| Crystal | Space group | System | Method | Vacuum work function [eV] |
|---|---|---|---|---|
| ZnCu₂AuY₄(101̄0) | R3̄m | 7.1 Å thick layer | MS-PBEl | 2.99 |
| Sr2La4Sn3O2 | I4/mmm | (101) surface, 9.7 Å film | PBEsol | 2.56 |
| PdSbF₆(001) | Fm3̄m | 8.3 Å thick layer | HISS | 6.41 |
| MoW₂(100) | I4/mmm | 11.0 Å thick layer | HSE06 | 3.93 |